Simulation summary

Within r2SCAN+rVV10 with HSE06 band edges, an Al-on-Mg substitution in ordered Mg0.2Cd0.8S (I-4, no. 82) is found to have a trap level Et − Ev (0/+) of 2.54 eV and a trap depth Ec − Et (0/+) of 0.04 eV.